DFT results

barium dioxide (BaO<sub>2</sub>) (Immm), neutral barium vacancy defect (VBa), 24-atom simulation cell, -1.6% equibiaxial strain parallel to (100) | DFT (PBE) | total spin magnetic moment of the cell: 2 Bohr magnetons | highest spin magnetic moment among all atomic sites: 0.205 Bohr magnetons
Li<sub>4</sub>ClF<sub>3</sub> (Pm-3m) | r2SCAN meta-GGA | mean clamped-ion dielectric constant: 2.232 | polarization-averaged long-wavelength refractive index: 1.494 | optical birefringence (extraordinary minus ordinary): 0.000